We ran DFT (r2SCAN) on hieratite (K2SiF6) and found that its one-dimensional rms displacement of K atoms at 0 K is 0.063 Å, its one-dimensional rms displacement of Si atoms at 0 K is 0.050 Å and its one-dimensional rms displacement of F atoms at 0 K is 0.071 Å.

We ran r2SCAN+rVV10 on monoclinic AsS2 (space group P21) and found that its one-dimensional rms displacement of As atoms at 0 K is 0.048 Å and its one-dimensional rms displacement of S atoms at 0 K is 0.058 Å.

When TaFeRuGa (space group F-43m) is calculated with DFT (r2SCAN), the one-dimensional rms displacement of Ta atoms at 0 K is 0.026 Å, the one-dimensional rms displacement of Fe atoms at 0 K is 0.037 Å, the one-dimensional rms displacement of Ru atoms at 0 K is 0.030 Å and the one-dimensional rms displacement of Ga atoms at 0 K is 0.037 Å.

When orthorhombic SrPdPt2O6 (space group Cmmm) is calculated with DFT (r2SCAN), the one-dimensional rms displacement of Sr atoms at 0 K is 0.039 Å, the one-dimensional rms displacement of Pd atoms at 0 K is 0.031 Å, the one-dimensional rms displacement of Pt atoms at 0 K is 0.025 Å and the one-dimensional rms displacement of O atoms at 0 K is 0.050 Å.

When cubic ThFe4P12 (space group Im-3) is calculated with DFT (r2SCAN), the one-dimensional rms displacement of Th atoms at 0 K is 0.030 Å, the one-dimensional rms displacement of Fe atoms at 0 K is 0.033 Å and the one-dimensional rms displacement of P atoms at 0 K is 0.042 Å.

When orthorhombic AgMnPdO4 (space group Imma) is calculated with r2SCAN+U, the one-dimensional rms displacement of Ag atoms at 0 K is 0.043 Å, the one-dimensional rms displacement of Mn atoms at 0 K is 0.040 Å, the one-dimensional rms displacement of Pd atoms at 0 K is 0.031 Å and the one-dimensional rms displacement of O atoms at 0 K is 0.054 Å.

We ran DFT (r2SCAN) on cubic Pd3In7 (space group Im-3m) and found that its one-dimensional rms displacement of Pd atoms at 0 K is 0.038 Å and its one-dimensional rms displacement of In atoms at 0 K is 0.042 Å.

We ran r2SCAN+U on cubic Cs2KCrF6 (space group Fm-3m) and found that its one-dimensional rms displacement of Cs atoms at 0 K is 0.046 Å, its one-dimensional rms displacement of K atoms at 0 K is 0.055 Å, its one-dimensional rms displacement of Cr atoms at 0 K is 0.041 Å and its one-dimensional rms displacement of F atoms at 0 K is 0.071 Å.

When tetragonal TlSe (space group I4/mcm) is calculated with r2SCAN+rVV10, the one-dimensional rms displacement of Tl atoms at 0 K is 0.046 Å and the one-dimensional rms displacement of Se atoms at 0 K is 0.049 Å.

We ran r2SCAN+U on monoclinic NaCoRuCl6 (space group C2) and found that its one-dimensional rms displacement of Na atoms at 0 K is 0.077 Å, its one-dimensional rms displacement of Co atoms at 0 K is 0.050 Å, its one-dimensional rms displacement of Ru atoms at 0 K is 0.039 Å and its one-dimensional rms displacement of Cl atoms at 0 K is 0.059 Å.

We ran DFT (r2SCAN) on tetragonal GaTiSbO6 (space group P42nm) and found that its one-dimensional rms displacement of Ga atoms at 0 K is 0.036 Å, its one-dimensional rms displacement of Ti atoms at 0 K is 0.039 Å, its one-dimensional rms displacement of Sb atoms at 0 K is 0.028 Å and its one-dimensional rms displacement of O atoms at 0 K is 0.052 Å.

We ran DFT (r2SCAN) on hexagonal CsNdO2 (space group P63/mmc) and found that its one-dimensional rms displacement of Cs atoms at 0 K is 0.042 Å, its one-dimensional rms displacement of Nd atoms at 0 K is 0.033 Å and its one-dimensional rms displacement of O atoms at 0 K is 0.061 Å.